Simulation summary

AcRhH6 (R-3m) was studied in TASK, where its mh* (harmonic average over directions) equals 0.518 m0.
Within HISS, LiFeBr4 (I-4) is found to have a mh* (harmonic average over directions) of 1.311 m0, a VRH shear modulus G of 2.56 GPa, a Hill Young's modulus EH of 6.30 GPa, an elastic modulus C11 of 6.21 GPa, an elastic modulus C12 of 0.72 GPa and an elastic modulus C13 of 4.09 GPa.
Within LAK, Mg3HgSSe3 (Amm2) is found to have a mh* (harmonic average over directions) of 0.487 m0.
Na2AgPO4 (I-42m) was studied in PBEsol+D3(BJ), where its mh* (harmonic average over directions) equals 1.666 m0.
Within DFT-r2SCAN, Sr4PbTe5 (I4/mmm) is found to have a mh* (harmonic average over directions) of 0.242 m0.
Na2In2TeSe3 (C2) was studied in DFT-r2SCAN, where its mh* (harmonic average over directions) equals 0.541 m0.
Sc5AlN6 (Pmmm) was studied in TASK, where its mh* (harmonic average over directions) equals 0.368 m0.
BaAcGaO4 (I4mm) was studied in AM05, where its mh* (harmonic average over directions) equals 1.315 m0.
Rb2TeCl6 (I4/m) was studied in vdW-DF3-opt1 (remark: doubtful), where its mh* (harmonic average over directions) equals 1.686 m0.
Within DFT-PBEsol, In4GaP4As (Imm2) is found to have a mh* (harmonic average over directions) of 0.098 m0.
Cd3ZnSTe3 (P3m1) was studied in BEEF-vdW (remark: doubtful: the gap is so narrow that the bands may be inverted), where its mh* (harmonic average over directions) equals 0.139 m0.
In2AlGaB2N6 (P1) was studied in DFT (LDA), where its mh* (harmonic average over directions) equals 1.579 m0.
Within WC, K2LiSb (R3m) is found to have a mh* (harmonic average over directions) of 0.335 m0.
Within DFT-r2SCAN, MgZn2S2Te (P3m1) is found to have a mh* (harmonic average over directions) of 0.316 m0.
GaAl5SbAs5 (P3m1) was studied in DFT-r2SCAN, where its mh* (harmonic average over directions) equals 0.289 m0.
SnCd3Te4 (I-42m) was studied in MS1, where its mh* (harmonic average over directions) equals 0.617 m0.
Within DFT-r2SCAN, Sr5Te2S2Se (C2/m) is found to have a mh* (harmonic average over directions) of 0.483 m0, a VRH shear modulus G of 27.67 GPa, a Hill Young's modulus EH of 68.05 GPa, an ω_max(Γ) of the simulation cell of 200.8 cm-1, a formation energy referenced to the C2/m phases of Sr5S4Se and Sr5Te4Se of 33.47 meV atom⁻¹ and a Poisson's ratio (Hill) of 0.230.
Within AM05, NaCd2AlS4 (I-42m) is found to have a mh* (harmonic average over directions) of 0.848 m0.
Within DFT-PBEsol, AgAl3As2Se2 (P-4m2) is found to have a mh* (harmonic average over directions) of 0.304 m0, a VRH shear modulus G of 25.70 GPa, a Hill Young's modulus EH of 68.29 GPa, an elastic modulus C11 of 112.0 GPa and an elastic modulus C12 of 32.58 GPa.
Within DFT-PBEsol, Sr2SiO4 (I4/mmm) is found to have a mh* (harmonic average over directions) of 1.143 m0, a VRH shear modulus G of 84.47 GPa, a Hill Young's modulus EH of 210.7 GPa, an elastic modulus C11 of 229.9 GPa and an elastic modulus C12 of 93.52 GPa.
Sr5CaAs4P2 (Amm2) was studied in r²SCAN+rVV10, where its mh* (harmonic average over directions) equals 0.569 m0 and its formation energy referenced to the P-62m phases of Ca3As2P and Sr3As2P equals 5.448 meV atom⁻¹.
Within GLLB-SC, ZnTiF6 (Fm-3m) (remark: doubtful) is found to have a mh* (harmonic average over directions) of 1.216 m0.
ScIn2AlN4 (Cmmm) was studied in TASK (remark: doubtful), where its mh* (harmonic average over directions) equals 0.465 m0.
Within TASK, Cd4MgS5 (R3m) is found to have a mh* (harmonic average over directions) of 0.570 m0.
ZnScAlSe3Te (P1) was studied in WC, where its mh* (harmonic average over directions) equals 0.905 m0.
Within PBEsol+U, Ag2CdGeSe2S2 (P1) is found to have a mh* (harmonic average over directions) of 0.234 m0.
CsNaAg2Se2 (P-3m1) was studied in DFT-r2SCAN, where its mh* (harmonic average over directions) equals 0.190 m0.
Within TASK, GeSn2S2Se4 (P3m1) is found to have a mh* (harmonic average over directions) of 0.590 m0.
Within DFT-r2SCAN, LiCa2NTe (P4/mmm) is found to have a mh* (harmonic average over directions) of 0.407 m0.
Mg5Se3Te2 (R3m) was studied in DFT (LDA), where its mh* (harmonic average over directions) equals 0.466 m0.
Rb2In2SiGe3O12 (P1) was studied in DFT (LDA) (remark: doubtful), where its mh* (harmonic average over directions) equals 2.245 m0.
FrNa2AsSe4 (I-42m) was studied in r²SCAN+D3(BJ) (remark: doubtful), where its mh* (harmonic average over directions) equals 2.414 m0.